Computed values

r2SCAN molecular dynamics run on initially adsorbate-free Al(110) slab with Br added at an areal density of 1.1 nm⁻², recoil ejection of Br from the surface, kick along the outward normal to the Br atom, which has 1 Br-Al bond to the surface and is outermost, 0.90 nm² cell at 0 K, one trajectory after a recoil of 3.392 eV finished: gain in potential energy (at 21.43 fs) = 0.67 eV, gain in potential energy (at 40.32 fs) = 1.23 eV, gain in potential energy (at 67.59 fs) = 1.80 eV, gain in potential energy (at 121.31 fs) = 2.32 eV, gain in potential energy (at 156.3 fs) = 2.34 eV, gain in potential energy (at 210.84 fs) = 2.74 eV
r2SCAN molecular dynamics run on β-phase Si3N4(0001) functionalized with 6.0 NH2 nm⁻² and 6.0 NH nm⁻², one impact of a neutral 50 eV Ar atom, incident along the normal, on a line that passes 1.55 Å from H 0.1 Å above the top and 0.40 Å from H 0.8 Å below the top, slab at 0 K, depths below the host's highest atom, negative above it (remark: one trajectory, not a mean) finished: gain in potential energy (at 211.9 fs) = 14.55 eV, gain in potential energy (at 252.1 fs) = 9.70 eV
r2SCAN molecular dynamics run on clean monoclinic HfO2(-111) surface, one impact of a neutral 50 eV Ar atom, incident at 75° from the normal, on a line that passes 0.52 Å from O at the top and 1.84 Å from Hf 0.9 Å below the top, slab at 0 K, depths below the host's highest atom, negative above it (remark: one trajectory, not a mean) finished: gain in potential energy (at 112.5 fs) = 15.94 eV, gain in potential energy (at 152.7 fs) = 13.65 eV, gain in potential energy (at 276.3 fs) = 9.82 eV
r2SCAN molecular dynamics run on chlorine-terminated silicon (100) in the 2×1 reconstruction (one Cl at each end of every dimer), one impact of a neutral 75 eV Ar atom, incident along the normal, aimed at a point 0.1 Å from the highest atom, which is Cl, on a line that passes 0.10 Å from Cl 1.9 Å above the top and 0.67 Å from Si at the top, slab at 0 K, depths below the host's highest atom, negative above it (remark: one trajectory, not a mean) finished: gain in potential energy (at 37.2 fs) = 9.64 eV, gain in potential energy (at 69.6 fs) = 27.94 eV, gain in potential energy (at 152.2 fs) = 47.03 eV, gain in potential energy (at 236.2 fs) = 44.85 eV, gain in potential energy (at 278.2 fs) = 39.99 eV, gain in potential energy (at 362.2 fs) = 34.81 eV
r2SCAN molecular dynamics run on bare TiN(111), ending in Ti, recoil ejection of Ti from the surface, kick along the outward normal to the Ti atom, which has 3 Ti-N bonds to the surface and is outermost, 0.93 nm² cell at 0 K, one trajectory after a recoil of 7.34 eV finished: gain in potential energy (at 93.53 fs) = 5.45 eV, gain in potential energy (at 113.18 fs) = 5.83 eV, gain in potential energy (at 138.44 fs) = 6.14 eV
r2SCAN molecular dynamics run on bare Mo(110), one impact of a neutral 35 eV Ar atom, incident along the normal, aimed at a point 0.1 Å from the middle of the widest gap between the top atoms, on a line that passes 1.56 Å from Mo at the top and 1.72 Å from Mo at the top, slab at 0 K, depths below the host's highest atom, negative above it (remark: one trajectory, not a mean) finished: gain in potential energy (at 201.9 fs) = 15.12 eV, gain in potential energy (at 413.6 fs) = 13.95 eV
r2SCAN molecular dynamics run on α-quartz SiO2(0001) with 9.7 geminal silanols per nm², after 9.7 exchanges per nm² of OH for Cl, one impact of a neutral 25 eV Ar atom, incident along the normal, aimed at a point 0.1 Å from the highest Si atom, on a line that passes 1.31 Å from Cl 1.5 Å above the top and 0.10 Å from Si at the top, slab at 0 K, depths below the host's highest atom, negative above it (remark: one trajectory, not a mean) finished: gain in potential energy (at 1.2 fs) = 0.00 eV, gain in potential energy (at 7.1 fs) = 0.09 eV, gain in potential energy (at 13 fs) = 0.93 eV, gain in potential energy (at 19 fs) = 4.36 eV, gain in potential energy (at 24.1 fs) = 7.67 eV, gain in potential energy (at 26.9 fs) = 7.75 eV